Within HSE06 on r²SCAN geometries, CdTe (F-43m) with Sb on 3.12% of the Te sites (4.5×10²⁰ cm⁻³) (periodic array of neutral dopants, at the undoped r2SCAN+rVV10 lattice, no spin-orbit coupling) (remark: not checked against measurements) is found to have an unfolded spectral weight at the Fermi wave vector k<sub>F</sub> of 65 %, a Sb contribution to the band at the Fermi level of 19 % and a wavefunction weight of the undoped band on the replaced atom at k<sub>F</sub> of 2.7 %.

Within DFT (r2SCAN), P substituting for Al at the coincidence interface of RuAl(110) with Ta-terminated WC-type TaN(0001) (one solute atom per 1.51 nm², matched at 6:10 surface cells, rotated by 24.7°, TaN strained by 1.6% and -0.5%) (remark: not checked against measurements; an idealized interface, with no sites tried inside the TaN) is found to have a lowest segregation energy, referenced to a substitutional site in bulk RuAl (negative values favour segregation) of -0.65 eV.

Within rev-vdW-DF2, the step RuF5* → RuF4* + F* on H-precovered CsCl-type RuSi(110) (Ru/Si termination, 10.3 H nm⁻²) (0.97 nm² surface supercell) (remark: this method missed its lab check on clean surfaces' barriers; the barrier may be far too high, as the path may not begin at the reactant's lowest pose; the layer rearranges into a higher form than its reference, and a lower one may exist; the barrier may be far too high, as the top wasn't joined to the reactant; no saddle, as the path falls straight to the products) is found to have a barrier along the proposed path, relative to the gas-phase reactant of -3.82 eV.

perovskite CaTiO3 with 2 Bi for Ca and 2 Sc for Ti in 8 formula units (one quasi-random cell, stress-free, space group P1, pseudocubic axes a ≤ b ≤ c, single domain at 0 K and fixed strain) was studied in DFT (LDA) (remark: the same calculation in r2SCAN+rVV10 missed its lab check; the perovskite cell's tilts and polarity may come from its cation order; seems to include a switch that may be irreversible; the cell is polar, so this may be a frozen ferroelectric's response; r2SCAN+rVV10 overestimates undoped CaTiO3's permittivity), where its b-axis large-signal dielectric constant κ for a ±1 MV/cm field swing equals 176, its ΔP<sub>b</sub> at 1 MV/cm (stiffer polarity) equals 13.55 μC/cm², its charged energy density for a b-axis field of 1 MV/cm with the dielectrically stiffer polarity equals 6.19 J/cm³, its ΔP<sub>b</sub> from 0 to 1 MV/cm (E ∥ b, softer sense) equals 17.47 μC/cm² and its b-axis energy storage density (ESD) at 1 MV/cm in the softer sense equals 8.96 J/cm³.

Interstitial P diffusion in tantalum nitride (TaN) [P-6m2] (resting configuration: P on an N site, N pushed out, highest-energy saddle for in-plane (001) diffusion, P bonded to 3 N and 3 Ta) was studied in DFT (r2SCAN), where its QTAIM atomic charge q(P) equals -0.28 e and its P Bader volume equals 10.6 Å^3.

The band of the O-H stretch of hydrogen-bonded OH bonded to Hf and Si (one mode per cell) at the reacting site after the step Hf-O-H* + InMe3 → Hf-O-InMe2* + CH4 (earlier: HfCl4 binds at O-H and loses Cl as HCl, then H2O replaces the grafted group's Cl with OH, releasing HCl (three times)) on (101) surface of α-cristobalite SiO<sub>2</sub> with 4.9 Q³ silanols/nm² (1.6 nm² supercell) was studied in DFT-PBEsol (remark: such values missed their lab check in r2SCAN+rVV10; noisy force constants; the product may have lower forms), where its harmonic vibrational frequency equals 3293 cm⁻¹.

Within binary-encounter-Bethe (BEB) theory on G0W0 levels//ωB97X-D3(BJ), gaseous n-Si4H10 (name: tetrasilane) (remark: not checked against measurements) is found to have a total ionization cross section at an incident electron energy of 12 eV of 0.750 Å², a total ionization cross section at an incident electron energy of 15 eV of 3.71 Å², a total ionization cross section at an incident electron energy of 20 eV of 8.71 Å², a total ionization cross section at an incident electron energy of 30 eV of 15.0 Å², a total ionization cross section at an incident electron energy of 50 eV of 18.3 Å² and a total ionization cross section at an incident electron energy of 70 eV of 18.2 Å².

Within PW6B95-D3(BJ)//ωB97X-D3(BJ), the prereaction adduct in the vapor-phase silylation CuI + Si<sub>2</sub>Cl<sub>6</sub> → Cu(SiCl<sub>3</sub>) + SiCl<sub>3</sub>I (spin singlet) (remark: not checked against measurements) is found to have a relative enthalpy at 298 K (vs. separated reactants) of -71.4 kJ/mol.

Within ωB97M-V//ωB97X-D3(BJ), the gas-phase dissociation Zr(NMe2)4⁺ → Zr(NMe2)3 + NMe2⁺ (rearranged) (remark: not checked against measurements) is found to have a ΔE<sub>diss</sub>(0 K) of 2.75 eV.

Within rev-vdW-DF2, the band of the rock of CH3 bonded to Si (mixed with the bend of OH bonded to Al; the higher in wavenumber of 2 such; 4 modes per cell) at the reacting site after the step O-H* + SiMe3(NMe2) → O-SiMe3* + HNMe2 on AlN(10-10) passivated with one OH group on every outermost Al and one H atom on every outermost N (0.9 nm² supercell) (remark: not checked against measurements; the product may have lower forms) is found to have an infrared intensity I<sub>⊥</sub> (per cell, field perpendicular to the surface plane) of 37 km/mol.

the reaction SiCl2I2* → SiClI2* + Cl* on Co/Si-terminated CoSi2(110) was studied in harmonic transition-state theory on r²SCAN+rVV10//rev-vdW-DF2 (remark: the same calculation in rev-vdW-DF2 missed its lab check on barriers), where its 200 °C forward rate constant, log10(k/s⁻¹) equals 5.2, its 300 °C forward rate constant, log10(k/s⁻¹) equals 6.7, its 400 °C forward rate constant, log10(k/s⁻¹) equals 7.7, its log10(k<sub>rev</sub>/s⁻¹) at 300 °C, per site at unit coverages equals -4.9 and its log10 of the fraction of gas-phase collisions with the surface that lead to reaction at 300 °C equals -1.7.

Within r²SCAN+rVV10, an O atom (bonded to Mo) of intact adsorbed MoOCl4 on bare Rh(111) slab (adsorbate coverage of 1.01 per nm²) (remark: at best metastable, as a reacted form is lower) is found to have an O-Mo bond distance of 1.67 angstrom and a height z (z = 0 at the top heavy atom of the adsorbate-free surface) of 4.3 angstrom.

Within DFT (r2SCAN), Si<sub>3</sub>Ge:Bi (P-4m2, [Bi] = 1.9×10²⁰ cm⁻³, 0.521% of Si sites) (chemically ordered alloy, neutral supercell dopants, site coordinated by 2 Si + 2 Ge, host r2SCAN lattice constants, mm2 site symmetry, SOC neglected) (remark: the same calculation in HSE06 missed its lab check; another form is close in energy, and other methods may prefer it) is found to have an optical effective mass along the c axis (undoped host, rigid bands, same electron concentration) of 0.311 mₑ and an in-plane (⊥ c) electron optical mass for the rigid-band host at equal carrier concentration of 0.581 mₑ.

Within DFT (LDA), a periodic (001) heterostructure of alternating SrTiO<sub>3</sub> and LaScO<sub>3</sub> perovskite layers (1/1 superlattice, fully relaxed, space group Pc, pseudocubic axes with a ≤ b) (remark: not checked against measurements; omits the quantum motion that keeps real SrTiO3 non-polar) is found to have an average polar shift of Ti in the a direction of 0.091 angstrom, an average Ti polar off-centering along b of 0.091 angstrom and an average polar displacement of Ti along c of 0.014 angstrom.

A Zr atom (bonded to 6 O at 2.12 to 2.29 Å; 2.1 Å from the defect's centre; 1.4 Å into the orthorhombic Hf0.5Zr0.5O2 from the interface) at an O vacancy (charge -1; spin moment 1 μB; at the interface) in a stack of orthorhombic Hf0.5Zr0.5O2(100) on amorphous Al2O3 was studied in PBEsol ΔSCF on HSE06 geometries (remark: atoms' shifts narrowly missed their lab check; one small model of the interface; the alloy is an ordered stand-in), where its initial-state ΔE<sub>B</sub> of Zr 3d relative to the mean line in orthorhombic Hf<sub>0.5</sub>Zr<sub>0.5</sub>O<sub>2</sub> without the defect equals -1.06 eV and its Zr 3d final-state shift relative to the mean line of the defect-free orthorhombic Hf<sub>0.5</sub>Zr<sub>0.5</sub>O<sub>2</sub> interior equals -0.73 eV.

Within rev-vdW-DF2, the reaction Ru(chd)(CO)3* + O* → Ru(cyclo[CH2CHCHCHCHCH])(CO)3* + OH* on Ru(10-15) (chd: 1,3-cyclohexadiene) (remark: this method puts whole depositions too far uphill; an adsorbate's ring lies on the surface, and has nearly left its metal) is found to have a ΔE<sub>rxn</sub> (species adsorbed separately) of -0.46 eV.